Calculated properties

Compound  Space group  Theory  Remark  net spin moment [Bohr magnetons per atom]
Bi$_{2}$NbSb  P$\bar{1}$  r²SCAN+rVV10  -  0.00
Ag2ZrGa  Pmm2  r2SCAN meta-GGA  -  0.00
Sc$_{3}$CuO$_{5}$  C2/m  r2SCAN meta-GGA  -  0.00
Ta$_{2}$ZrC$_{2}$  R3m  r2SCAN meta-GGA  -  0.00
Nb$_{2}$Zn$_{2}$Te$_{5}$  P1  r²SCAN+rVV10  -  0.00
ordered In$_{0.5}$Ga$_{1.5}$S$_{3}$  P1  r²SCAN+rVV10  -  0.00
SnMg$_{2}$GeP$_{4}$  I$\bar{4}$  r2SCAN meta-GGA  -  0.00
Ta$_{3}$TiN$_{6}$  Ia$\bar{3}$  r2SCAN meta-GGA  -  0.07
V$_{2}$CsCTe$_{2}$  P4/mmm  r2SCAN meta-GGA  the magnetic order is undecided  0.00
RuFeY  Imma  r2SCAN meta-GGA  -  0.91
Y2Cu5Bi  Pmm2  r2SCAN meta-GGA  -  0.00
HfGa$_{2}$ZnS$_{6}$  P$\bar{3}$1m  r²SCAN+rVV10  -  0.00